Simulation summary

gaseous AlCl3(AsH3) (name: (arsine)trichloroaluminium) was studied in G0W0@ωB97X-D3(BJ)//ωB97X-D3(BJ) (remark: not checked against measurements), where its negative of the energy of occupied level 2 relative to vacuum, counted from the highest, degenerate levels grouped equals 11.3 eV, its negative of the energy of occupied level 3 relative to vacuum, counted from the highest, degenerate levels grouped equals 11.7 eV, its negative of the energy of occupied level 4 relative to vacuum, counted from the highest, degenerate levels grouped equals 12.0 eV, its negative of the energy of occupied level 5 relative to vacuum, counted from the highest, degenerate levels grouped equals 13.3 eV, its negative of the energy of occupied level 6 relative to vacuum, counted from the highest, degenerate levels grouped equals 13.3 eV and its negative of the energy of occupied level 7 relative to vacuum, counted from the highest, degenerate levels grouped equals 15.1 eV. gaseous InCl(NMe3) (name: chloro(trimethylamine)indium) was studied in G0W0@ωB97X-D3(BJ)//ωB97X-D3(BJ) (remark: not checked against measurements), where its negative of the energy of occupied level 2 relative to vacuum, counted from the highest, degenerate levels grouped equals 10.0 eV, its negative of the energy of occupied level 3 relative to vacuum, counted from the highest, degenerate levels grouped equals 10.2 eV, its negative of the energy of occupied level 4 relative to vacuum, counted from the highest, degenerate levels grouped equals 10.2 eV, its negative of the energy of occupied level 5 relative to vacuum, counted from the highest, degenerate levels grouped equals 12.4 eV, its negative of the energy of occupied level 6 relative to vacuum, counted from the highest, degenerate levels grouped equals 13.6 eV and its negative of the energy of occupied level 7 relative to vacuum, counted from the highest, degenerate levels grouped equals 13.9 eV. gaseous AlH2(iPr) (name: dihydrido(isopropyl)aluminium) was studied in G0W0@ωB97X-D3(BJ)//ωB97X-D3(BJ) (remark: not checked against measurements), where its negative of the energy of occupied level 2 relative to vacuum, counted from the highest, degenerate levels grouped equals 11.1 eV, its negative of the energy of occupied level 3 relative to vacuum, counted from the highest, degenerate levels grouped equals 12.2 eV, its negative of the energy of occupied level 4 relative to vacuum, counted from the highest, degenerate levels grouped equals 12.2 eV, its negative of the energy of occupied level 5 relative to vacuum, counted from the highest, degenerate levels grouped equals 13.7 eV, its negative of the energy of occupied level 6 relative to vacuum, counted from the highest, degenerate levels grouped equals 13.7 eV and its negative of the energy of occupied level 7 relative to vacuum, counted from the highest, degenerate levels grouped equals 14.1 eV. gaseous SbFCl2 (name: dichlorofluoroantimony) was studied in G0W0@ωB97X-D3(BJ)//ωB97X-D3(BJ) (remark: not checked against measurements), where its negative of the energy of occupied level 2 relative to vacuum, counted from the highest, degenerate levels grouped equals 11.9 eV, its negative of the energy of occupied level 3 relative to vacuum, counted from the highest, degenerate levels grouped equals 12.2 eV, its negative of the energy of occupied level 4 relative to vacuum, counted from the highest, degenerate levels grouped equals 12.5 eV, its negative of the energy of occupied level 5 relative to vacuum, counted from the highest, degenerate levels grouped equals 13.1 eV, its negative of the energy of occupied level 6 relative to vacuum, counted from the highest, degenerate levels grouped equals 13.8 eV and its negative of the energy of occupied level 7 relative to vacuum, counted from the highest, degenerate levels grouped equals 15.2 eV. gaseous InMe2(OCH2CF3) (name: dimethyl(2,2,2-trifluoroethoxo)indium) was studied in G0W0@ωB97X-D3(BJ)//ωB97X-D3(BJ) (remark: not checked against measurements), where its negative of the energy of occupied level 2 relative to vacuum, counted from the highest, degenerate levels grouped equals 10.1 eV, its negative of the energy of occupied level 3 relative to vacuum, counted from the highest, degenerate levels grouped equals 10.4 eV, its negative of the energy of occupied level 4 relative to vacuum, counted from the highest, degenerate levels grouped equals 12.5 eV, its negative of the energy of occupied level 5 relative to vacuum, counted from the highest, degenerate levels grouped equals 14.1 eV, its negative of the energy of occupied level 6 relative to vacuum, counted from the highest, degenerate levels grouped equals 14.2 eV and its negative of the energy of occupied level 7 relative to vacuum, counted from the highest, degenerate levels grouped equals 14.3 eV. gaseous AlMe2(SiH3) (name: dimethyl(silyl)aluminium) was studied in G0W0@ωB97X-D3(BJ)//ωB97X-D3(BJ) (remark: not checked against measurements), where its negative of the energy of occupied level 2 relative to vacuum, counted from the highest, degenerate levels grouped equals 10.4 eV, its negative of the energy of occupied level 3 relative to vacuum, counted from the highest, degenerate levels grouped equals 12.2 eV, its negative of the energy of occupied level 4 relative to vacuum, counted from the highest, degenerate levels grouped equals 13.2 eV, its negative of the energy of occupied level 5 relative to vacuum, counted from the highest, degenerate levels grouped equals 13.9 eV, its negative of the energy of occupied level 6 relative to vacuum, counted from the highest, degenerate levels grouped equals 14.1 eV and its negative of the energy of occupied level 7 relative to vacuum, counted from the highest, degenerate levels grouped equals 17.5 eV. Within G0W0@ωB97X-D3(BJ)//ωB97X-D3(BJ), gaseous In(Me-amd) (name: (N,N'-dimethylacetamidinato)indium) (remark: not checked against measurements) is found to have a negative of the energy of occupied level 2 relative to vacuum, counted from the highest, degenerate levels grouped of 7.7 eV, a negative of the energy of occupied level 3 relative to vacuum, counted from the highest, degenerate levels grouped of 10.2 eV, a negative of the energy of occupied level 4 relative to vacuum, counted from the highest, degenerate levels grouped of 11.3 eV, a negative of the energy of occupied level 5 relative to vacuum, counted from the highest, degenerate levels grouped of 11.5 eV, a negative of the energy of occupied level 6 relative to vacuum, counted from the highest, degenerate levels grouped of 13.4 eV and a negative of the energy of occupied level 7 relative to vacuum, counted from the highest, degenerate levels grouped of 13.8 eV. Within G0W0@ωB97X-D3(BJ)//ωB97X-D3(BJ), gaseous BeCl2 (name: beryllium dichloride) (remark: not checked against measurements) is found to have a negative of the energy of occupied level 2 relative to vacuum, counted from the highest, degenerate levels grouped of 13.0 eV, a negative of the energy of occupied level 3 relative to vacuum, counted from the highest, degenerate levels grouped of 14.3 eV, a negative of the energy of occupied level 4 relative to vacuum, counted from the highest, degenerate levels grouped of 14.8 eV and a negative of the energy of occupied level 5 relative to vacuum, counted from the highest, degenerate levels grouped of 25.5 eV.